First-principles data

| Crystal | Symmetry | System | Functional | Remark | Result |
|---|---|---|---|---|---|
| alpha-quartz SiO$_{2}$ | P3$_{2}$21 | nitrogen incorporated on the oxygen sublattice paired with boron incorporated on the silicon sublattice, in its lowest form at each charge | DD-r2SCAN | the supercell may bias an open shell's anisotropy; not checked against measurements | lowest principal value of the force dipole tensor at defect charge q = -1, Fermi level at the top of the valence band (positive when it dilates the crystal) -4.6 eV; intermediate principal value of the elastic dipole tensor (positive = expansive) for charge state -1, Fermi level at the VBM -3.0 eV; highest principal component of the elastic dipole tensor, P$_{max}$ (charge state -1, Fermi level at the valence band maximum, positive for expansion of the host) -0.2 eV |
| amorphous Al2O3 on amorphous InGaZnO4 | - | O atom (bonded to 3 Al at 1.79 to 1.82 Å; 4.4 Å from the defect's centre; 0.8 Å into the amorphous Al2O3 from the interface) at an O vacancy (charge 0; 5.1 Å into the amorphous Al2O3 from the interface) in a stack | r2SCAN ΔSCF on HSE06 geometries | atoms' shifts narrowly missed their lab check; one small model of the interface | O 1s core-electron binding energy shift (ΔCEBE), zeroed at the interior average of the amorphous Al$_{2}$O$_{3}$ film without the defect 0.09 eV |
| protolysis reaction TaI5(g) + (CH3)2NNH2(g) → Ta(CH3N(CH3)NH)I4(g) + HI(g) | - | - | PW6B95-D3(BJ)//ωB97X-D3(BJ) | the same calculation in ωB97M-V missed its lab check on activation energies | enthalpy change at 298 K from the separated reactants to the singlet activated complex of step 1 of 2 -7.4 kJ mol⁻¹ |
| β-Si$_{3}$N$_{4}$ | - | nitrogen-site vacancy paired with phosphorus incorporated on the silicon sublattice, on the N site with 3 Si neighbours at a mean 1.74 Å, net spin 0 μB at charge -2 and 1 μB at charge -3 | DD-r2SCAN | a lower electronic state was found; it has rearranged away from the named sites; such values missed their lab check | classical (Franck-Condon) emission energy for radiative electron capture at charge -2 0.81 eV; vertical optical transition energy for electron ionization at q = -3 3.88 eV; E$_{em}$ for hole capture at q = -3 (vertical, if radiative) 3.07 eV; vertical photoionization energy for hole emission from charge state -2 6.14 eV |
| five-coordinate site of GaF$_{3}$(01$\bar{1}$2) | - | reaction GaBr2* + F* + SiBr4(g) → GaBr3* + SiFBr3(g) at a top Ga atom (originally bonded to 5 F), 2.01 nm² cell | rev-vdW-DF2//r2SCAN+rVV10 | not checked against measurements; a state may be metastable | ligand uptake energy (negative = exothermic) 0.05 eV |
| reaction PtF6* → PtF5* + F* on Si-terminated PtSi(011) (axes b < a < c) precovered with 3.8 CH3 per nm² | - | 1.58 nm² cell | harmonic transition-state theory on rev-vdW-DF2 | this method missed its lab check on clean surfaces' barriers; an adsorbed state may be short-lived; it may split as it lands; no saddle, as the path falls straight to the products; may be too fast, as any rise to the separated fragments isn't counted; further bonds break past the saddle | log₁₀ of the forward rate constant k$_{f}$ (s⁻¹) at 200 °C 13.0; log₁₀ of the forward rate constant k$_{f}$ (s⁻¹) at 300 °C 13.1; log₁₀ of the forward rate constant k$_{f}$ (s⁻¹) at 400 °C 13.1 |
| hydroxylated monoclinic ZrO$_{2}$($\bar{1}$11) slab carrying 2.3 terminal OH groups, 2.3 bridging OH groups and 2.3 H$_{2}$O molecules per square nanometer of surface | - | surface O atom (bonded to 3 Zr, and to Hf of the adsorbate; 1.7 Å below the adsorbate-free surface's top heavy atom) beside the adsorbed product of the step O-H* + Hf(NEtMe)4 → O-Hf(NEtMe)3* + HNEtMe, coverage 0.75 per nm² | r2SCAN on r2SCAN+rVV10 geometries | the product may have lower forms | Bader atomic charge q(O) in the electronic ground state -1.35 e; O Bader charge (core-hole state, incl. hole charge) -0.83 e |
| aqueous cleavage of the Si-O bond of Si(CH3)(OH)2-OSiH3 (a cluster model of a low-k organosilicate) by water (helped by acetic acid) | - | 3 further explicit waters, etchant at 1 mol/L, associative path | PBE0-D3(BJ)/SMD//B3LYP-D4 | this method missed its lab check | largest free energy barrier at 25 °C measured from the reactants or any preceding minimum 87.8 kJ mol⁻¹; log₁₀(k$_{TST}$/s⁻¹) per bond (25 °C, [etchant] = 1 M) -2.6 |
| α-Al$_{2}$O$_{3}$ | R$\bar{3}$c | zirconium incorporated on the aluminum sublattice paired with carbon incorporated on the aluminum sublattice, charge +2, atom: C with 3 O at 1.30 Å, part of the defect | PBEsol ΔSCF on r2SCAN geometries | such values missed their lab check; less sure, as charge may have moved towards the hole | C 1s BE shift referenced to the carbon-on-aluminum defect with charge +1 0.32 eV |
| V_O defect in amorphous In-Ga oxide, In/Ga = 1/2 | - | mean over 12 sites with 1 In + 2 Ga around the O site | DFT-HSE06 | a learned potential made the glass; not checked against measurements | lowest vacancy hopping barrier for a single hop in the +2 charge state 0.90 eV |
| gaseous Zr(OMe)4(PH3) | - | name: tetramethoxo(phosphine)zirconium | ωB97M-V//ωB97X-D3(BJ) | - | O 2p weight in the hole orbital created by vertical ionization 59 %; P 3p weight in the hole orbital created by vertical ionization 18 %; H 1s weight in the hole orbital created by vertical ionization 12 %; P 3s weight in the hole orbital created by vertical ionization 5 %; RMS radius of the orbital vacated by vertical ionization 2.5 Å |
| W substituting for Al at the Σ5 (310)[001] symmetric tilt grain boundary in θ-CuAl2 | - | one solute atom per 0.91 nm² | DFT-r2SCAN | not checked against measurements | change in Griffith work of interfacial separation per solute atom (Rice-Wang, negative if embrittling), solute at the energetically preferred site on either fracture surface 0.25 eV; change in the Griffith work of interfacial separation due to the solute (most stable site on either fracture surface) 0.04 J m-2; free-surface segregation energy ΔE$_{seg}$^FS in CuAl$_{2}$, relative to the solute on a substitutional bulk site, for the most stable site on either fracture surface (negative = segregation favored) -0.30 eV |
| SiBr$_{3}$Cl on (010)-oriented ScSi with a mixed Sc/Si terminating layer (crystal axes chosen so that c < a < b) | - | - | detailed balance with unit sticking on rev-vdW-DF2 | this method missed its lab check on binding energies | desorption rate constant at 200 °C, log10(k/s⁻¹) -17.7; desorption rate constant at 300 °C, log10(k/s⁻¹) -11.8; desorption rate constant at 400 °C, log10(k/s⁻¹) -7.8 |
| rutile (TiO$_{2}$) | - | calcium incorporated on the titanium sublattice | r2SCAN with HSE06 band edges | the host's gap is unsure; the carriers probably lie mostly on the host's atoms | transition level (0/2−) above E$_{v}$ 0.54 eV; transition level (0/2−) below E$_{c}$ 2.83 eV |
| bare Ru(0001) surface | - | band of the antisymmetric stretch of H bonded to B and Ru (the higher in wavenumber of 2 such; one mode per cell) at the reacting site after the step BH3 → BH2* + H*, 1.0 nm² cell | DFT-PBEsol | not checked against measurements; the product may have lower forms | surface-normal component of the infrared intensity per cell 0.8 km/mol |
| hydroxyl-covered monoclinic HfO$_{2}$(001) with a bridging OH density of 7.6 × 10¹⁴ cm⁻² | - | F atom (bonded to C; F-C 1.32 Å; one of 2 alike) of intact adsorbed hexafluoroacetylacetone (enol), coverage 0.95 per nm² | PBEsol ΔSCF on r2SCAN+rVV10 geometries | not checked against measurements; at best metastable, as a reacted form is lower | core-level F 1s binding-energy shift (relative to F bonded to C in gaseous Hhfac, F-C 1.35 Å) -0.80 eV |
| the reaction Si3H8* → SiH3SiH2* + SiH3* on Si-terminated C54-TiSi2(111) precovered with 10.3 CH3 per nm² | - | 1.36 nm² cell | rev-vdW-DF2 | this method missed its lab check on clean surfaces' barriers; the surface itself rearranges; it may split as it lands; the layer has a lower arrangement that the search missed; may include a further rebuilding of the surface; only an estimate, as no saddle converged | reaction barrier measured from the adsorbed reactant 3.00 eV |
| zinc-blende ZnSe | F$\bar{4}$3m | gold incorporated on the zinc sublattice, net spin 2 μB at charge +1 and 1 μB at charge 0 | r2SCAN + one-dimensional multiphonon theory with HSE06 coupling | such values missed their lab check badly, and real capture can be far faster | σ$_{p}$(T = 300 K) for direct multiphonon capture of a hole at a defect of charge 0 1e-14 cm² |
| pristine Ni(111) | - | ordered monolayer of the thiol C18H38S (R-SH → RS* + ½ H2, R = octadecyl), 5.5 molecules per nm², 2 per cell | optB88-vdW on rev-vdW-DF2 geometries | this kind of calculation missed its lab check; such changes were mostly too negative; noisy by about 0.05 eV | Φ$_{coated}$ − Φ$_{uncoated}$ -1.81 eV |
| diffusion of the Mo vacancy along the coincidence interface of tetragonal MoSi2(110) with N-terminated TiN(111) | - | matched at 4:9 surface cells, rotated by 0.1°, TiN strained by 0.9% and 0.6% | RPBE | the same calculation in r2SCAN missed its lab check; an idealized interface; not relaxed in its magnetic state | ΔE$_{seg}$ (reference: same defect in bulk MoSi$_{2}$, negative = segregation favored) -2.78 eV |
| gaseous Ru(PMe3) | - | name: (trimethylphosphine)ruthenium | G0W0@ωB97X-D3(BJ)//ωB97X-D3(BJ) | not checked against measurements | E$_{B}$ of occupied level 13 (numbered from the HOMO, degenerate levels grouped) 17.5 eV; E$_{B}$ of occupied level 14 (numbered from the HOMO, degenerate levels grouped) 22.2 eV; E$_{B}$ of occupied level 15 (numbered from the HOMO, degenerate levels grouped) 24.0 eV |
| V_N near the interfaces of Si$_{3}$N$_{4}$ on polar-terminated Al$_{0.25}$Ga$_{0.75}$N | - | 5.9 Å into the Al0.25Ga0.75N from interface 2, the N face, (000-1), of Al0.25Ga0.75N against Si3N4, total charge +1, reaction: the N vacancy + H2 → 2 H on its cations | HISS + transition-state theory with a kT/h prefactor | one path at one site in one model; not checked against measurements | log10 k$_{r}$ (s⁻¹, ZPE-corrected, T = 125 °C) -18.0; log10 k$_{r}$ (s⁻¹, ZPE-corrected, T = 400 °C) -5.2 |
| amorphous In-Ga-Zn-O (In:Ga:Zn = 3:1:1) | - | O atom (neighbours Zn at 2.00 Å (which has 4 O), In at 2.10 Å (6 O), In at 2.17 Å (3 O); 2.48 Å from the defect) at an O vacancy with one H 2.7 Å away (charge -1; as H on metal; the missing O was bonded to 4 In; the metals nearest to the vacant site are In at 1.9 Å, In at 2.3 Å, In at 2.6 Å, In at 2.7 Å and In at 2.8 Å) | DFT-r2SCAN | not checked against measurements; a learned potential made the glass; it may ionize in a larger cell; metals trap two of the electrons, and in HSE06 such forms are almost never as stable as charge +1; without the cell's charged background, about 0.2 eV higher per unit of positive charge; with the core hole its sign may differ | O 1s binding energy shift in the initial-state approximation, relative to the O mean in the pristine film -0.60 eV; O 1s binding energy shift in the initial-state approximation, relative to the same atom without the defect -0.88 eV |
| polar Pca2₁ ZrO$_{2}$ with cation-site fractions of 6.25% La and 6.25% Ta | - | (001) film at +2% biaxial strain, one quasi-random Zr28La2Ta2O64 cell, uniform polarization reversal with oxygen crossing the cation planes, through Pbcm | r2SCAN+rVV10 | - | mean anion displacement relative to the cations 0.768 Å; average dynamical charge per anion along the switching path -2.07 e |